Computed values

At the DFT (r2SCAN) level, a neutral Se monovacancy (V(Se)) in Ba1 Pd1 Se2 (Cmcm) shows a change of the net moment by a vacancy of 0.00 μB.
According to DFT (r2SCAN), the (0 0 1) surface of barium tetrafluorostannate (P4/nmm) has an ionization potential of 5.94 eV.
According to r2SCAN+U, trititanium pentoxide (C2/m) has a magnetic moment of 0.00 μB/atom.
At the DFT (r2SCAN) level, B4 Cd1 Ni5 (C2/m) shows a shear modulus of 77 GPa and a Young's modulus of 205 GPa.
At the DFT (r2SCAN) level, scandium aluminate (C2/m) shows a shear modulus of 85 GPa and a Young's modulus of 219 GPa. As measured, ScAlO3 (perovskite, Pnma) has a shear modulus of 140 GPa (isotropic aggregate value).
At the hybrid DFT (HSE06) level, Ga1 Nb1 O48 Si22 (P1) shows a computed band gap of 5.84 eV.
At the r2SCAN+rVV10, against HSE06's band edges level, Li replacing Zn (Li(Zn)) in Ba1 O3 Zn2 (Cmc2₁) shows a defect's donor level, below the conduction-band bottom of 3.17 eV, a defect's acceptor level, above the valence-band top of 0.52 eV and a defect's deepest level, from the nearer band edge of 0.52 eV.
According to DFT (r2SCAN), Al12 Co8 Ge3 Si1 (R3̄m) has a volume of 12.9 Å³/atom.
According to DFT (r2SCAN), S14 Te12 W7 (P3) has a volume of 26.6 Å³/atom.
At the DFT (r2SCAN) level, Mo1 N24 Ta3 W12 (P3̄1m) (rich: N) shows a surface energy of the lowest termination of the easiest face at the N-rich limit of 1.68 J/m² and a work function of the lowest termination of the easiest face at the N-rich limit of 7.64 eV.
At the hybrid DFT (HSE06) level, C2 I2 O2 Os1 (P1̄) shows a computed least direct gap of 3.43 eV and a computed band gap with spin-orbit coupling of 3.14 eV.
At the r2SCAN+rVV10 level, Co1 La16 Te15 (Im3̄m) shows a density of 6.50 g/cm³, an energy above competing phases of 12 meV/atom, a cohesive energy of 5.16 eV/atom and a states at Fermi level of 0.61 per eV per atom.
According to r2SCAN+U+rVV10, nickel selenite (Pnma) has a volume of 10.9 Å³/atom.
According to rev-vdW-DF2, As1 Pb2 Sb1 Sr1 (R3m) has a computed excess of a free layer's least direct gap over its band gap of 0.00 eV, a depth of a free layer's highest filled level below the vacuum's of 3.88 eV, a step in the vacuum level across a free layer of 0.42 eV, a computed excess of a free layer's band gap over the crystal's of 0.10 eV and a net moment of a free layer of 0 μB per nm².
According to r2SCAN+rVV10, GdAg7CdSn3Te4Se8 (P1) has a volume of 28.6 Å³/atom.
According to DFT (r2SCAN), ordered Hg₀.₂₅Zn₀.₇₅ (P6₃/mmc) has a bulk modulus of 62 GPa.